Computed values

- reaction Al(CH3CH(CH2)CH3)3* + Co(tmeda)Cl2* → Al(CH3CH(CH2)CH3)3Cl* + Co(tmeda)Cl* on Al/Co-terminated CoAl(110), tmeda: tetramethylethylenediamine: harmonic transition-state theory on RPBE//rev-vdW-DF2 (remark: may include the slab's own magnetism; only an estimate, as no saddle converged) log10 of the forward reaction rate per site in s⁻¹ at unit coverages and 200 °C -2.8, log10 of the forward reaction rate per site in s⁻¹ at unit coverages and 300 °C -0.7, log10 of the forward reaction rate per site in s⁻¹ at unit coverages and 400 °C 0.7
- gaseous GaCpCl2, name: dichloro(cyclopentadienyl)gallium: binary-encounter-Bethe (BEB) theory on Hartree-Fock orbitals with an ωB97M-V threshold (remark: not checked against measurements) electron-impact ionization rate constant (Maxwellian EEDF, T_e = 2 eV) 4.9e-16 m³/s, electron-impact ionization rate constant (Maxwellian EEDF, T_e = 3 eV) 3.9e-15 m³/s, electron-impact ionization rate constant (Maxwellian EEDF, T_e = 5 eV) 2.5e-14 m³/s, electron-impact ionization rate constant (Maxwellian EEDF, T_e = 10 eV) 1.3e-13 m³/s
- PtAl [P213, No. 198], isolated 1.69 nm thick (111) slab, 24 atomic layers, unlike faces with the top one Pt-terminated and cut 0.87 Å above the next Al layer, 300 K, current along [10-1]: PBEsol on rescaled r²SCAN geometries (remark: not checked against measurements) width-normalized ballistic conductance 4.18 G₀/nm, ballistic conductance per unit cross-sectional area 0.192 ×10¹⁵ S/m², (G_bal/A)/(G_bal/A)_bulk 0.949, conductivity relative to bulk at the same constant relaxation time 0.486
- the aqueous oxidation of the Si-P bond of SiH2(OH)-PH2 (a cluster model of phosphorus-doped silicon) by H2O2, 3 further explicit waters, etchant at 1 mol/L, multistep oxidation: ωB97M-V/C-PCM//B3LYP-D4 (remark: this method missed its lab check) Gibbs free energy of the reactant complex relative to the separated reactants at 25 °C 25.0 kJ mol⁻¹, free-energy difference at 25 °C (first intermediate, an adduct, minus separated reactants) 83.2 kJ mol⁻¹, ΔG(separated reactants → TS2) at 25 °C (H transfer) 92.1 kJ mol⁻¹, Gibbs free energy change from the separated reactants to the second intermediate, an adduct, at 25 °C 45.6 kJ mol⁻¹, Gibbs energy of the third transition state relative to the separated reactants (P-O forms, Si-P breaks, O-O breaks and 2 H transfers, 25 °C) 102.6 kJ/mol, G(product complex) − G(separated reactants) at 25 °C -402.1 kJ mol⁻¹
- gas-phase reaction cyclo[C(CH3)CH2CH2CH2CH] → cyclo[C(CH3)CHCH2CH2CH] + H: a collision-limit estimate on PBE0-D3(BJ) with Lindemann falloff (remark: not checked against measurements) log10 of the upper-bound first-order rate constant (s⁻¹) at 300 °C under 100 Pa of N2 -13.6
- Ge [Fd-3m, No. 227], lattice Ge atom given an initial recoil energy, bonded to 4 Ge, 144-atom cell at 0 K, kicked along [-1 -0.32 -0.49], 54° from pointing at a bonded neighbour, on a line that passes 0.6 Å from the Ge atom 4.7 Å ahead: r²SCAN molecular dynamics peak displacement of the struck atom (6.91 eV recoil) 2.29 Å, peak displacement of the struck atom (8.29 eV recoil) 2.67 Å, peak displacement of the struck atom (9.95 eV recoil) 3.09 Å, peak displacement of the struck atom (11.9 eV recoil) 3.50 Å, peak displacement of the struck atom (13.1 eV recoil) 3.81 Å, peak displacement of the struck atom (14.3 eV recoil) 5.19 Å
- non-crystalline In-Zn oxide of metal composition In:Zn = 1:1, In atom (with a share of the trapped electrons; neighbours O at 2.16, 2.21 and 2.26 Å; nearest metal Zn at 2.74 Å; 2.02 Å from the defect) at an O vacancy (charge 0; the missing O was bonded to 3 In and 1 Zn; nearest metals Zn at 1.8 Å, In at 2.0 Å, In at 2.5 Å, In at 2.7 Å and Zn at 2.8 Å): r²SCAN (remark: such values missed their lab check, which had only other elements; a learned potential made the glass) ¹¹⁵In NQCC (C_Q) -321 MHz, quadrupolar asymmetry parameter η_Q 0.23
- alpha-Al2O3 [R-3c, No. 167], Cu_Al center, charge 0, spin 1, about C3 symmetry: PBEsol on HSE06 geometries sum of Al atomic spin populations 0.01 electrons, sum of Cu atomic spin populations 0.93 electrons, sum of O atomic spin populations 1.06 electrons